Calculated properties

A two-dimensional (2D) nanosheet of SnGeSe2 [Pmc21] (thickness 1 layer) was studied in DFT (PBE) (remark: doubtful), where its ionisation energy equals 4.70 eV.

copper thallium telluride (Cu2TlTe2) [I4/mmm] was studied in SCAN, where its average DOS within approximately ±0.4 eV of the Fermi level equals 0.330 states/eV per atom.

A nitrogen dopant on an oxygen site (next to 3 Al and 1 Mg) in magnesium zinc aluminum oxide (MgZnAl4O8) [F-43m] (dopant: N, 12.5%) was studied in TPSS, where its calculated largest energy gap near the Fermi level equals 3.157 eV and its calculated E_LUMO − E_HOMO equals 0.000 eV.

SrTiO3 [R3m] was studied in DFT (PBEsol), where its unit-cell edge length a equals 5.511 angstrom, its lattice constant c equals 6.754 angstrom, its density ρ equals 5.145 g/cm³, its mean nearest-neighbour distance equals 2.073 angstrom and its mean separation ⟨d⟩ between strontium and its 12 closest neighbors equals 2.756 angstrom. In the lab, SrTiO3 (cubic, Pm-3m) shows a density of 5.1 g/cm³ (298 K).

A neutral N interstitial in rock-salt ZrN [Fm-3m] (32-atom cell, N-rich) was studied in AM05 (remark: doubtful: it includes the strain energy of another functional's geometry), where its formation enthalpy equals 2.74 eV.

A (0 0 1)-oriented surface of rock-salt KF (film 15.9 angstroms in thickness) was studied in DFT-LDA (remark: doubtful: it includes the strain energy of another functional's geometry), where its E_surf equals 0.29 J/m².

Ag5Hg intermetallic [P3m1] was studied in PET-OMat-S (machine-learned potential), where its formation energy per atom equals 0.03 eV per atom.

A two-dimensional (2D) nanosheet of indium gallium sulfide (InGaS2) [P63mc] (thickness 1 layer) was studied in PBE+D3(BJ), where its mean nearest-neighbour distance equals 2.447 angstrom, its distance between the outermost atomic planes equals 4.951 angstrom and its unit-cell edge length a equals 3.725 angstrom.

collapsed tetragonal CaFe2As2 was studied in optB88-vdW (remark: doubtful: it includes the strain energy of another functional's geometry), where its formation energy per atom equals -0.57 eV per atom.

Within DFT (PBE), a neutral sulfur-on-selenium antisite in Ge2SSe [Cm] (36-atom cell, μi = μi(pure element)) (remark: doubtful: it includes the strain energy of another functional's geometry) is found to have a formation enthalpy of -0.07 eV.

A (0 0 1)-oriented surface of B1 PbSe (film 15.2 angstroms in thickness) was studied in DFT (PBE), where its CBM depth below vacuum equals 3.57 eV. In experiments on PbSe (Fm-3m), the electron affinity is 4.2 eV.

A (0 1 0)-oriented surface of C54-TiSi2 (film 6.2 angstroms in thickness) was studied in MACE-MPA-0 (machine-learned potential), where its E_surf equals 1.98 J/m².

A (11-20)-oriented surface of Si2CGe [R3m] (film 10.0 angstroms in thickness) was studied in DFT (PBEsol), where its E_surf equals 0.55 J/m².

Within PET-OMat-S+D3(BJ) (machine-learned potential), an iodine dopant on a selenium site (site 1 of 3) in aluminum selenide (Al2Se3) [Cc] (1-in-18 replacement) is found to have a substitutional energy of 0.54 eV.

Within DFT (PBEsol), a (0 1 0)-oriented surface of nisbite (NiSb2) (film 6.3 angstroms in thickness) is found to have an E_surf of 1.08 J/m².

The (10-10) surface of hexagonal InGaO3 [P63/mmc] (5.8 Å film) was studied in HSE06@PBE, where its ionisation energy equals 7.61 eV.

Within DFT (PBEsol), a neutral silicon-on-tantalum antisite in TaSi4C5 [P3m1] (40-atom cell, μi = μi(pure element)) is found to have a formation enthalpy of -0.52 eV.

Within revPBE, titanium niobium carbide (TiNbC2) [R-3m] is found to have an average DOS within approximately ±0.4 eV of the Fermi level of 0.320 states/eV per atom.

Within HSE06@PBE, vacancy-ordered double perovskite Rb2SnBr6 [Fm-3m] is found to have a calculated direct gap Eg,dir of 2.294 eV.

Within DFT (PBE), a (1 0 0)-oriented surface of Ca4P2O [I4/mmm] (film 11.3 angstroms in thickness) is found to have a calculated direct gap Eg,dir of 0.226 eV.

Mg2CdSnZn4O8 [P1] was studied in SevenNet-l3i5 (machine-learned potential), where its average volume per atom equals 13.6 Å3/atom.

A (1 0 0)-oriented surface of rutile SnO2 [P42/mnm] (film 7.2 angstroms in thickness) was studied in HSE06@PBE, where its calculated direct gap Eg,dir equals 3.299 eV. Experimentally, bulk SnO2 (rutile, P42/mnm) has a band gap of 3.5 eV.

Within DFT (PBEsol), a (10-10)-oriented surface of C14 ScMn2 (film 12.6 angstroms in thickness) (remark: doubtful) is found to have a work function Φ of 3.31 eV.

Within DFT (PBEsol), FeCoPd intermetallic [Imm2] is found to have a unit-cell edge length a of 2.630 angstrom, a unit cell dimension b of 3.470 angstrom and a lattice constant c of 8.084 angstrom.